Simulation summary

r2SCAN gives Rb2BiSbO4 (No. 5) an electron effective mass m* of 0.89 mₑ. HSE06 gives ScPd4CuGa2 (P4/mmm) a formation enthalpy of -0.82 eV atom⁻¹. SG4 predicts that Ga3AlN3Sb (No. 156) has a computed band gap of 0.00 eV. MS2 predicts that CaPtGeSi2 (No. 107) has a formation enthalpy of -0.52 eV atom⁻¹. GFN1-xTB (tight binding) gives Ga4PAs2Sb (I-42m) a stiffness matrix element C44 of 38.29 GPa, a VRH Poisson's ratio of 0.286, a hardness (Vickers, empirical estimate) of 4.477 GPa, an isotropic aggregate VP of 4.503 km/s, a polycrystalline transverse sound velocity of 2.464 km/s and a θD from the mean sound velocity of 280.8 K. HSE06 predicts that Ti3Nb2Pd (No. 123) has a N(E) within ~0.2 eV of EF of 1.008 states/eV per atom. LDA gives BeCdSe2 (No. 122) an electron effective mass m* of 0.16 mₑ. SevenNet-0 (machine-learned potential) predicts that CdMg6S7 (No. 160) has a bulk modulus K of 54 GPa. PBEsol predicts that WTi2C2Si (No. 194) has a stiffness matrix element C33 of 347.7 GPa, a stiffness matrix element C44 of 181.6 GPa, a VRH Poisson's ratio of 0.241, an isotropic aggregate VP of 7.235 km/s, a polycrystalline transverse sound velocity of 4.228 km/s and a θD from the mean sound velocity of 613.8 K. HSE06 predicts that BaAuIn2Ge (No. 107) has a volume of 26.0 Å³/atom. PBEsol predicts that InGa3N4 (Pm) has a volume of 12.3 Å³/atom. evGW0@r²SCAN predicts that Na2BF5 (I41/amd) has a computed band gap of 11.96 eV. r2SCAN gives K3ClBr2 (No. 164) a lowest q = 0 optical phonon frequency ν_opt (minus sign if imaginary) of 58.76 1/cm. MS-PBEl gives TiIrCoAl (No. 216) (at a pressure of 8 GPa) a volume of 13.0 Å³/atom. r2SCAN gives Cd3Zn2Te5 (No. 44) a cell length a of 4.496 Å, a lattice parameter b of 22.65 Å, a cell length c of 6.366 Å, a density of 5.666 g/cm³ and an average nearest-neighbor distance ⟨dNN⟩ of 2.719 Å. PET-OMat-S+D3(BJ) (machine-learned potential) gives VNO2F6 (Cmmm) (at 3 GPa) a volume of 11.8 Å³/atom. LDA gives KNa2SbO4 (I-42m) a formation enthalpy of -1.84 eV atom⁻¹. SOGGA predicts that TiNb2C2 (Immm) has a volume of 12.5 Å³/atom. LDA gives Ta5Pb (No. 65) a computed band gap of 0.00 eV. optB88-vdW gives rock-salt YN (-3% uniaxial deformation along [001]) (remark: without LO-TO splitting) a maximum zone-center phonon frequency (no LO-TO splitting) of 310 1/cm. LDA predicts that In4GeSb2Te (No. 121) has a formation enthalpy of -0.10 eV atom⁻¹. HSE06 predicts that Mn2AsPSe8 (No. 2) has a computed band gap of 0.00 eV. PET-OMat-S (machine-learned potential) predicts that CdHg4Zn3Te8 (R3m) has a Hill-averaged shear modulus GH of 15.71 GPa, an aggregate Young's modulus Y (VRH) of 41.13 GPa, a stiffness matrix element C11 of 59.42 GPa, a stiffness matrix element C12 of 24.41 GPa, a stiffness matrix element C13 of 21.97 GPa and a stiffness matrix element C33 of 67.75 GPa. PET-OMAD-S (machine-learned potential) predicts that monoclinic Ga2O3 (-1.5% biaxial strain parallel to (010)) has an average lattice thermal conductivity at room temperature of 16.32 W/(m K) and a direction-averaged lattice contribution to the thermal conductivity at room temperature with every element isotopically pure of 16.49 W/(m K). As measured, unstrained Ga2O3 (β, C2/m) has a thermal conductivity of 0.2 W/(cm K). PBEsol predicts that CsAgS (No. 194) has a formation enthalpy of -0.67 eV atom⁻¹. SOGGA11 predicts that SrScZn4 (No. 47) has a formation enthalpy of -0.22 eV atom⁻¹. r2SCAN gives Ta3SnPb2Se6 (P-62m) a formation enthalpy of -0.73 eV atom⁻¹. PBEsol gives KNaSrSn (F-43m) a mh* (harmonic average over directions) of 0.284 mₑ, a Hill-averaged shear modulus GH of 13.36 GPa, an aggregate Young's modulus Y (VRH) of 32.82 GPa, a stiffness matrix element C11 of 33.99 GPa and a stiffness matrix element C12 of 13.19 GPa. r²SCAN+SOC predicts that MgLuCu3Ag (No. 160) has a volume of 16.0 Å³/atom. r2SCAN predicts that NbMo2 (Cmcm) (remark: without LO-TO splitting) has a maximum zone-center phonon frequency (no LO-TO splitting) of 262 1/cm. r2SCAN gives NaGaSnO4 (No. 82) a mh* (harmonic average over directions) of 1.280 mₑ. PBEsol gives chalcopyrite CdGeAs2 (No. 122) (strained +3.6% in shear between [001] and [110]) a strain energy of 3.877 meV atom⁻¹ and a shear component of the stress tensor of 1.385 GPa.